VGe2 (P6222), (11-21) surface / r²SCAN / surface energy 1.22 J/m²
Sn3Ba4SbO12 (Im-3m), (1 1 0) surface / GGA-PBEsol / surface energy 0.98 J/m²
ZnSb2 (P21/c), (110) surface / r2SCAN+rVV10 / surface energy 0.44 J/m²
ThBeO3 (Pm-3m), (3 1 0) surface / r²SCAN / surface energy 0.82 J/m²
CuPS (Pnma), (1 1 1) surface / r²SCAN / surface energy 0.58 J/m²
Al3ZnPd4 (P4/mmm), (1 1 0) surface / r²SCAN / surface energy 1.36 J/m²
Pt2LaSi2 (I4/mmm), (1 0 0) surface / r²SCAN / surface energy 1.18 J/m²
AlCaSrGeO6 (F-43m), (2 1 1) surface / r2SCAN+rVV10 / surface energy 1.55 J/m²
Ba5YO6 (C2/m), (10-1) surface / r²SCAN / surface energy 0.41 J/m²
Ru3Ge4Sb3 (Im-3m), (321) surface / r²SCAN / surface energy 0.99 J/m²
BiSiS3 (R-3), (0001) surface / r2SCAN+rVV10 / surface energy 0.13 J/m²
dicalcium aluminate (Ima2), (1 1 0) surface, another cut / r²SCAN (remark: may be polar) / surface energy 2.32 J/m²
Cu3Al (I4/mmm), (110) surface / GGA-PBEsol / surface energy 1.82 J/m²
osmium ditelluride (Pnnm), (1 1 0) surface / r²SCAN / surface energy 1.21 J/m²
MnGe2O6 (P4_2/mnm), (1 0 0) surface / r²SCAN / surface energy 1.26 J/m²
fluorite calcium fluoride, (3 3 1) surface / r²SCAN / surface energy 0.65 J/m² [experimental value: CaF2 (Fm-3m): surface energy 0.45 J/m² (298 K)]
HfBa2Te2Se2 (Pbam), (2 0 1) surface / r2SCAN+rVV10 / surface energy 0.45 J/m²
Au3Cs2 (Immm), (0 1 1) surface / r²SCAN / surface energy 0.23 J/m²
PtLi2Sb (F-43m), (1 1 1) surface / r²SCAN / surface energy 0.58 J/m²
Mo3Al4Mn2Mg2O16 (P6_3mc), (10-12) surface / r²SCAN (remark: may be polar) / surface energy 1.54 J/m²
CaBiTe4 (P-3m1), (0001) surface / r²SCAN / surface energy 0.05 J/m²
TaY4N5 (C2/m), (3 1 -2) surface / r²SCAN / surface energy 1.15 J/m²
IrRhO4 (P-42_1m), (2 1 0) surface / r²SCAN / surface energy 1.97 J/m²
Zn14Cu3Ca2 (R-3m), (11-23) surface / r²SCAN / surface energy 1.20 J/m²
ZnCdTeSe (R3m), (01-15) surface / r2SCAN+rVV10 (remark: may be polar) / surface energy 0.61 J/m²
Cu3Ge15O26 (P1), (0 0 1) surface / r²SCAN / surface energy 0.22 J/m²
SnIn2 (P-3m1), (10-13) surface / r2SCAN+rVV10 / surface energy 0.37 J/m²
MnCuS2 (I-42d), (1 1 0) surface / r²SCAN / surface energy 0.60 J/m²
Ir2ZrHfSb2 (P-4m2), (1 1 3) surface / r²SCAN / surface energy 1.92 J/m²
Bi3SrBa6F8 (P4/mmm), (1 0 1) surface / r2SCAN+rVV10 / surface energy 0.67 J/m²
Sn3Ba2O8 (C2/m), (1 0 0) surface / r²SCAN / surface energy 0.64 J/m²
AlIrRuTi (F-43m), (1 1 0) surface / r²SCAN / surface energy 2.84 J/m²